Simulation summary

[HSE06 + one-dimensional multiphonon theory] beta-Ga2O3 (space group C2/m), N at an interstitial site (N_i), net spin 1 μB at charge +2 and 2 μB at charge +1, in a metastable form at charge +2 (remark: other routes probably dominate; depends on where the coupling is taken; such values missed their lab check badly, and real capture can be far faster): electron capture cross-section σn at 300 K via direct multiphonon emission, defect charge q = +2 before capture = 5.4e-17 cm², electron capture cross-section σn at 150 K via direct multiphonon emission, defect charge q = +2 before capture = 2e-17 cm², electron capture cross-section σn at 450 K via direct multiphonon emission, defect charge q = +2 before capture = 1.4e-16 cm², nonradiative electron capture coefficient at 300 K, direct multiphonon emission, for a center initially in charge state +2 = 1.2e-09 cm³/s, apparent activation energy for thermally activated electron capture, from σn(T) near 300 K, capture at charge +2 = 0.05 eV
[DD-r²SCAN + one-dimensional multiphonon theory with HSE06 coupling] monoclinic HfO2, substitutional Sc on the Hf site complexed with H at an interstitial site (Sc_Hf–H_i), net spin 1 μB at charge +1 and 0 μB at charge 0 (remark: the host also self-traps holes; from an extrapolated curve; near or past the s-wave limit, so it only shows fast capture; such values missed their lab check badly, and real capture can be far faster): direct nonradiative multiphonon hole capture cross section at T = 300 K, initial charge state 0 = 7.4e-14 cm²
[HSE06 + one-dimensional multiphonon theory] 4H-SiC (space group P63mc), B on C's site, on the quasi-cubic site of C, net spin 2 μB at charge +1 and 1 μB at charge 0 (remark: the carrier changes its orbital on the way; such values missed their lab check badly, and real capture can be far faster): direct nonradiative multiphonon hole capture cross section at T = 300 K, initial charge state 0 = 5.8e-15 cm², direct nonradiative multiphonon hole capture cross section at T = 150 K, initial charge state 0 = 8.4e-15 cm², direct nonradiative multiphonon hole capture cross section at T = 450 K, initial charge state 0 = 4.6e-15 cm², hole trapping coefficient at 300 K via direct multiphonon emission, trap charge state 0 prior to capture = 5.3e-08 cm³/s, local Arrhenius activation energy of the cross-section for capturing a hole at charge 0, near 300 K = -0.01 eV
[HSE06 + one-dimensional multiphonon theory] InGaZnO4 (space group P2/m), Li on Zn's site next to a vacancy of In, with its cations ordered, on the In site with 6 O neighbours at a mean 2.19 Å, net spin 1 μB at charge -1 and 2 μB at charge -2, in a metastable form at charge -1 (remark: may be a broken-symmetry spin state; one charge is never the lowest (negative U); such values missed their lab check badly, and real capture can be far faster): electron capture cross-section σn at 300 K via direct multiphonon emission, defect charge q = -1 before capture = 4.1e-21 cm², electron capture cross-section σn at 150 K via direct multiphonon emission, defect charge q = -1 before capture = 4.7e-22 cm², electron capture cross-section σn at 450 K via direct multiphonon emission, defect charge q = -1 before capture = 1.8e-20 cm², nonradiative electron capture coefficient at 300 K, direct multiphonon emission, for a center initially in charge state -1 = 9.5e-14 cm³/s, apparent activation energy for thermally activated electron capture, from σn(T) near 300 K, capture at charge -1 = 0.09 eV
[DD-r²SCAN + one-dimensional multiphonon theory with HSE06 coupling] 2H-AlN, substitutional Ca on the Al site (Ca_Al), net spin 2 μB at charge +1 and 1 μB at charge 0 (remark: from an extrapolated curve; such values missed their lab check badly, and real capture can be far faster): direct nonradiative multiphonon hole capture cross section at T = 300 K, initial charge state 0 = 5.1e-15 cm²
[DD-r²SCAN + one-dimensional multiphonon theory with HSE06 coupling] wurtzite GaN (space group P63mc), F on N's site, net spin 0 μB at charge +2 and 1 μB at charge +1 (remark: one charge is never the lowest (negative U); one vibration describes it poorly; from an extrapolated curve; near or past the s-wave limit, so it only shows fast capture; such values missed their lab check badly, and real capture can be far faster): electron capture cross-section σn at 300 K via direct multiphonon emission, defect charge q = +2 before capture = 1.4e-12 cm²
[r²SCAN + one-dimensional multiphonon theory with HSE06 coupling] m-ZrO2, substitutional Ge on the Zr site (Ge_Zr), net spin 0 μB at charge 0 and 1 μB at charge -1 (remark: one charge is never the lowest (negative U); from an extrapolated curve; near or past the s-wave limit, so it only shows fast capture; such values missed their lab check badly, and real capture can be far faster): electron capture cross-section σn at 300 K via direct multiphonon emission, defect charge q = 0 before capture = 3e-15 cm²
[HISS + one-dimensional multiphonon theory with HSE06 coupling] β-Si3N4, substitutional Se on the N site (Se_N), on the N site with 3 Si neighbours at a mean 1.73 Å, net spin 0 μB at charge +1 and 1 μB at charge 0, in a metastable form at charge +1 (remark: one charge is never the lowest (negative U); one vibration describes it poorly; such values missed their lab check badly, and real capture can be far faster): direct nonradiative multiphonon hole capture cross section at T = 300 K, initial charge state 0 = 7.5e-22 cm²
[r²SCAN + one-dimensional multiphonon theory with HSE06 coupling] α-quartz SiO2, substitutional Ga on the Si site (Ga_Si), net spin 2 μB at charge +1 and 1 μB at charge 0, in a metastable form at charge 0 (remark: one charge would lose its carrier to a band; such values missed their lab check badly, and real capture can be far faster): direct nonradiative multiphonon hole capture cross section at T = 300 K, initial charge state 0 = 1.7e-19 cm²
[DD-r²SCAN + one-dimensional multiphonon theory with HSE06 coupling] diamond cubic Si, Ge substitutional complexed with H at an interstitial site (Ge_Si–H_i), net spin 1 μB at charge 0 and 0 μB at charge -1, in a metastable form at charge 0 (remark: one charge is never the lowest (negative U); from an extrapolated curve; other routes probably dominate; such values missed their lab check badly, and real capture can be far faster): electron capture cross-section σn at 300 K via direct multiphonon emission, defect charge q = 0 before capture = 2.7e-22 cm²
[HISS + one-dimensional multiphonon theory with HSE06 coupling] zinc blende SiGe, substitutional Mn on the Si site (Mn_Si), an ordered alloy, net spin 3 μB at charge 0 and 4 μB at charge -1 (remark: may be a broken-symmetry spin state; the carrier changes its orbital on the way; from an extrapolated curve; other routes probably dominate; such values missed their lab check badly, and real capture can be far faster): direct nonradiative multiphonon hole capture cross section at T = 300 K, initial charge state -1 = 1.7e-20 cm²